At the r²SCAN level, an O atom (neighbours Zn at 1.94 Å (which has 4 O), Zn at 2.02 Å (4 O), In at 2.05 Å (5 O); 2.37 Å from the defect) at interstitial H (charge -1; as H on metal; nearest metals Zn at 1.6 Å, Zn at 1.9 Å, Zn at 2.1 Å, Zn at 2.3 Å and Zn at 3.0 Å) in amorphous In-Ga-Zn-O (In:Ga:Zn = 2:1:3) (remark: such values missed their lab check; a learned potential made the glass; usually not the lowest form at this charge) shows a quadrupole coupling C_Q of ¹⁷O of 3.80 MHz and a field-gradient asymmetry η of 0.12. At the r²SCAN+rVV10 level, a tetragonal P4mm PbTiO3(001) slab between two Rh-terminated RhAl(001) contacts held at the same potential (17 cation planes thick, ending in PbO, CsCl-type RhAl strained to fit the film, abrupt single-domain model, at the interface that the polarization points toward) (remark: not checked against measurements; the electrode is strained by up to 7.8%) shows an areal density of contacts from the film's Pb to the electrode's Rh of 6.6 per nm², a shortest length of contacts from the film's Pb to the electrode's Rh of 2.63 Å and a mean length of contacts from the film's Pb to the electrode's Rh of 2.63 Å. At the r²SCAN level, an In atom (with a share of the trapped electrons; neighbours O at 2.08, 2.16, 2.27 and 2.30 Å; nearest metal Ga at 2.85 Å; 1.77 Å from the defect) at an O vacancy (charge 0; the missing O was bonded to 1 In, 1 Ga and 2 Zn; nearest metals Ga at 1.7 Å, In at 1.8 Å, Zn at 1.9 Å, Zn at 2.8 Å and Zn at 2.9 Å) in amorphous In-Ga-Zn-O (In:Ga:Zn = 5:1:6) (remark: a learned potential made the glass) shows a gain of s electrons in the atom's sphere (relative to the same atom without the defect) of 0.11. At the r²SCAN level, the point defect Fe(In) in bixbyite In2O3 (Ia-3) (on In bonded to 6 O at 2.19 Å on average, magnetization 4 μB per cell at charge +1 and 5 μB per cell at charge 0) (remark: the host also self-traps holes; from an extrapolated curve; such barriers missed their lab check, and real ones can be far lower) shows a classical capture barrier from the configuration-coordinate curves (hole capture at charge 0) of 0.00 eV and a Marcus capture barrier (hole capture at charge 0) of 0.01 eV. According to LAK on r²SCAN geometries, an O atom (of a hydroxyl; neighbours Ga at 1.87 Å (which has 5 O), In at 2.19 Å (5 O); H at 0.978 Å; 0.98 Å from the defect) at interstitial H (charge +1; as a hydroxyl; nearest metals Ga at 2.4 Å, Ga at 2.5 Å, In at 2.7 Å, Ga at 2.8 Å and Ga at 3.0 Å) in amorphous ternary oxide containing indium and gallium in a mole ratio of 1 to 5 (remark: such values missed their lab check; a learned potential made the glass) has a quadrupole coupling C_Q of ¹⁷O of 6.25 MHz and a field-gradient asymmetry η of 0.85. According to RPBE on rescaled r²SCAN geometries, a freestanding nanowire (growth direction [100], diameter 0.61 nm) of NbP (I41md) (6 atoms per unit cell, composition Nb3P3) (remark: this method missed its lab check on elements' work functions) has a work function of 4.06 eV. According to r²SCAN, an O atom (bonded to 1 In, 1 Ga and 1 Zn at 1.87 to 2.11 Å) in low-density non-crystalline InGaZnO4 (mass density 5.24 g/cm³) (non-defective cell, melt-quench realization 4) (remark: such values missed their lab check; a learned potential made the glass) has a quadrupole coupling C_Q of ¹⁷O of 4.36 MHz and a field-gradient asymmetry η of 0.28. At the HSE06 level, a peroxo defect of charge +2 arising from hole self-trapping in noncrystalline Ga-Zn oxide (Ga:Zn molar ratio 2:1) (within a few Å of a VBM O site, initial bonds: O–Zn 1.86 Å, O–Zn 1.87 Å, O–Zn 1.90 Å) (remark: a learned potential made the glass; not checked against measurements, and a related check on crystals missed; one site in one model) shows a transition level below conduction band (+2/0) of 2.39 eV and a transition level above valence band (+2/0) of 0.44 eV. According to ωB97X-D3(BJ), gaseous GaF(OH)⁺ (singlet, cation of: fluoro(hydroxo)gallium) has a zero-point energy of 0.412 eV. At the ωB97M-V//ωB97X-D3(BJ) level, the breakup of the free AsH(NH2)⁻ ion into separated AsH and NH2⁻ fragments (remark: not checked against measurements) shows a dissociation energy at 0 K of 2.86 eV. According to harmonic transition-state theory on RPBE//rev-vdW-DF2, the reaction Ni(tmeda)Cl2* → Ni(CH3N(CH2)CH2CH2N(CH3)CH3)Cl2* + H* on Al/Ni-terminated NiAl(110) precovered with 6.1 Cl per nm² (1.64 nm² cell, tmeda: tetramethylethylenediamine) (remark: the search may have missed a lower arrangement of the layer; the barrier may be too low, as DFT didn't follow the whole path; may be too fast, as any rise to the separated fragments isn't counted; may be bound too weakly, as this method favours another spin) has a log10 of the forward rate constant in s⁻¹ (200 °C) of -0.2, a log10 of the forward rate constant in s⁻¹ (300 °C) of 2.2 and a log10 of the forward rate constant in s⁻¹ (400 °C) of 3.9. According to r²SCAN+rVV10//rev-vdW-DF2, Pt(CH3)2(cod) adsorbed on Si-terminated PtSi(011) (axes b < a < c) (cod: 1,5-cyclooctadiene) (remark: the same calculation in rev-vdW-DF2 missed its lab check) has an adsorption energy (negative if bound) of -2.50 eV and a formation energy (against Pt(s), CH4(g) and H2(g)) of 8.54 eV.